DFT results

| Crystal | Symmetry | Theory | Bulk modulus [GPa] |
|---|---|---|---|
| lithium silicide (Li₂Si) | R3̄m | r2SCAN | 34 |